crystal  symmetry  system  method  remark  result
gaseous B(NH3)  -  name: ammineboron  binary-encounter-Bethe (BEB) theory on G0W0 levels//ωB97X-D3(BJ)  not checked against measurements  electron ionization (EI) cross-section peak energy 58 eV
(101) surface of α-cristobalite SiO$_{2}$ with 4.9 Q³ silanols/nm²  -  band of the rock of CH3 bonded to Si (mixed with the antisymmetric Si-C stretch of CH3 bonded to Si; the 2nd highest in wavenumber of 3 such; 2 modes per cell) at the reacting site before the step O-SiMe3* + SiCl4 → O-SiCl3* + SiMe3Cl (earlier: SiMe3(NMe2) binds at O-H and loses NMe2 as HNMe2), 1.6 nm² surface cell  DFT (PBEsol)  not checked against measurements; rough, from few k-points  infrared intensity per cell, sum of the two in-plane polarizations 86 km/mol
an O vacancy holding one H in amorphous In-Ta oxide (In:Ta = 5:1)  -  mean over sites  hybrid DFT (HSE06)  a learned potential made the glass; not checked against measurements; leaves out levels buried in the valence band, so may be too shallow  occupied KS defect level relative to the CBM, charge state -1 -1.21 eV
polar orthorhombic (Pca21) HfO2 with Sc on 6.25% of the cation sites and compensating vacancies on 1.56% of the O sites  -  (111) film at +2% biaxial strain, one quasi-random Hf30Sc2O63 cell, uniform polarization reversal through the tetragonal structure  HSE06 on r2SCAN+rVV10 geometries  -  calculated band-gap energy (at the transition state) 5.5 eV
one carbon atom introduced into the amorphous Ru$_{72}$B$_{28}$ structure  -  single model, ground-state site, Ru neighbours (1.97, 2.00, 2.03, 2.03, 2.11 Å)  DFT (r2SCAN)  a most stable site has a host atom moved to another place, and a lower one may have been missed; a learned potential made the glass  partial charge on carbon from Bader analysis -0.72 e; estimated carbon partial volume v_C 6.8 Å^3; greatest distance moved by a host atom (one of the boron atoms) 2.40 angstrom
adsorbate-free Re(0001) surface  -  ordered monolayer of the carboxylic acid C9H18O2 (R-COOH → RCOO* + ½ H2, R = octyl), 5.08 × 10¹⁴ molecules/cm², 1 per cell  r2SCAN+rVV10 on rev-vdW-DF2 geometries  not checked against measurements  reaction energy per molecule relative to the uncoated surface and gas-phase molecules (negative = favorable) -2.18 eV; bare-substrate work function 5.16 eV
the aqueous cleavage of the Si-O bond of SiF3-OH by H2PO4⁻  -  3 further explicit waters, etchant at 1 mol/L, associative path  ωB97M-V/SMD//B3LYP-D4  this method missed its lab check  gas-phase ΔE$_{el}$ part of the activation Gibbs energy at 25 °C -47.9 kJ/mol; implicit solvation contribution to the free energy barrier at 25 °C 95.8 kJ/mol; zero-point component ΔE$_{ZPE}$ of the Gibbs activation energy at 25 °C -1.2 kJ/mol; thermal enthalpy term ΔH‡_therm of the Gibbs energy of activation at 25 °C 1.4 kJ/mol; −TΔS‡ at 25 °C -4.5 kJ/mol
reaction MoO2(acac)2* → MoO2(acac)* + acac* on Mo(321) precovered with 5.4 CO per nm²  -  1.67 nm² cell, acac: acetylacetonate  rev-vdW-DF2  the surface itself rearranges; the layer rearranges into a higher form than its reference, and a lower one may exist; DFT didn't follow the whole path  stretched Mo-O bond length in the TS geometry (bond breaking) 2.07 angstrom; magnitude of the imaginary frequency at the transition state in the rigid-slab approximation 40 cm⁻¹; net adsorbate charge at the transition state from Bader analysis -2.09 e; ZPE(TS) − ZPE(reactant state) 0.05 eV
β-ZrF4(-111)  -  reaction Zr* + 4 F* + 2 NH3(g) → Zr vacancy + ZrF4(NH3)2(g) at a top Zr atom (originally bonded to 6 F), 1.80 nm² cell  rev-vdW-DF2//r2SCAN+rVV10  not checked against measurements  overall reaction energy per removed atom 0.35 eV
cobalt monosilicide  No. 198  freestanding [110]-oriented nanowire, 1.35 nm in diameter,, Co$_{42}$Si$_{42}$ per period, 84 atoms in total  RPBE on rescaled r2SCAN geometries  -  density of states at the Fermi level 0.564 states/(eV atom)
amorphous Ga$_{2}$O$_{3}$  -  O atom (neighbours Ga at 1.86 Å (which has 4 O), Ga at 1.89 Å (5 O), Ga at 1.92 Å (4 O)), undefected host, quenched structure no. 7, broadening width 1 eV, energies corrected to reproduce the experimental peak in ZnO  r2SCAN with half a core hole  not checked against measurements; a learned potential made the glass  O K-edge XAS peak cross-section (1st of 2 peaks) 1.42 Mb; O K-edge XAS intensity at the top of peak 2 of 2 (as a cross section) 0.81 Mb
anatase titanium(IV) oxide  -  Sc-on-Ti substitution, best-case growth conditions for incorporation, μ_Sc = -8.03 eV and μ_Ti = -7.8 eV with the elemental standard states as zero  r2SCAN with HSE06 band edges  not checked against measurements  formation energy at the VBM for charge state +1 1.23 eV